| formula | symmetry | system | functional | remark | theoretical lowest direct band-gap energy E_dir [eV] |
|---|---|---|---|---|---|
| Fe3RuSi4 | R3, #146 | -1% (0001) biaxial strain | PBEsol | doubtful: the gap is so narrow that the bands may be crossed or inverted | 0.128 |